First-principles data

HSE06 gives the Lu_Hf-Ta_Hf associate in monoclinic hafnium oxide (#14) (charge -1, spin 1/2, about C1 symmetry, nucleus: Hf with 7 O at 2.06 to 2.25 Å, 3.43 Å from the atom with the most spin) a Voronoi atomic spin population ρ of 0.008 electrons and a d-projected spin magnetization within the atom's PAW sphere of 0.007 electrons.

HSE06 predicts that the B_Si-Mg_Si associate in 4H-silicon carbide (4H polytype, charge -2, spin 1/2, on the quasi-cubic site of Si and the quasi-cubic site of Si, about C1 symmetry, nucleus: Si with 4 C at 1.87 to 1.90 Å, 4.36 Å from the atom with the most spin) has a Voronoi atomic spin population ρ of 0.013 electrons, a l = 0 projected spin population in the atom's PAW sphere of 0.001 electrons, a l = 1 component of the spin population in the atom's PAW sphere of 0.006 electrons and a d-projected spin magnetization within the atom's PAW sphere of 0.002 electrons.